Compound, Symmetry, Functional, Remark, Zn2SSe–Mg2SSe mixing energy (P-4m2 endmembers as reference) [meV per atom]
orthorhombic Mg3S2Se2Zn, Fmm2, WC, doubtful: it includes the strain energy of another functional's geometry, 9.559